{"compound": "BCu₂GaSe₄", "space_group": "Ama2", "method": "HSE06", "remark": "doubtful: it includes the strain energy of another functional's geometry", "heat of formation [eV atom⁻¹]": -0.4}
{"compound": "Al₂In₂PSb₃", "space_group": "R3m", "method": "PET-OMAD-S (machine-learned potential)", "heat of formation [eV atom⁻¹]": -0.1}